DFT results

intermetallic LaNiAl in C2/m, [010]–[100] shear strain: +1.12% / HSE / theoretical E_gap 0.00 eV [experimental value: unstrained LaNiAl (phase not stated): band gap = 0 eV (a metal, no gap)]
Ni4La2GeSb3 in P-4m2 / revTPSS (remark: doubtful) / electronic DOS in a window of about ±0.2 eV centered on the Fermi energy 0.477 states/eV per atom
Zn2Cd2SeTe3 in P-4m2 / mBJ / reciprocal of the direction-averaged inverse hole effective mass 0.338 mₑ / median of the optical transition energies 5.218 eV
zirconium niobium iron nitride ZrNb3FeN5 in Imm2 / PET-OMat-S (machine-learned potential) / E_f -0.92 eV per atom
Cd7MnSeTe7 in Pmm2 / SevenNet-0 (machine-learned potential) / atomic volume 34.8 Å3/atom
intermetallic MoAu3 in R-3m / GGA-PBEsol (remark: without LO-TO splitting) / highest Γ-point phonon frequency 201 1/cm
intermetallic HfZr2Cu in P4/mmm / PBEsol+SOC / electronic DOS in a window of about ±0.2 eV centered on the Fermi energy 0.783 states/eV per atom
MoCo5Si4 in P4/mmm / MACE-MPA-0 (machine-learned potential) / atomic volume 10.9 Å3/atom